{"formula": "AlGaSb2", "sg": "#156", "experiment": "Al0.5Ga0.5Sb (alloy, F-43m): Knoop hardness = 335 kgf/mm² (polycrystal)", "xc": "GGA-PBEsol", "elastic constant C44 [GPa]": 22.85, "Poisson's ratio (Hill average)": 0.267, "Vickers hardness (empirical estimate) [GPa]": 4.383, "longitudinal speed of sound in a polycrystal [km/s]": 4.327, "transverse speed of sound in a polycrystal [km/s]": 2.439, "elastic Debye temperature [K]": 263.1}